We ran GGA-PBEsol on a neutral niobium vacancy (site 4 of 4) in monoclinic tantalum niobium phosphide (TaNb2P3) [Cm] (supercell of 36 atoms) (remark: doubtful: the moment doesn't fit the electron count, so bands are partly filled on this k-mesh) and found that its computed gap between filled and empty levels is 0.000 eV.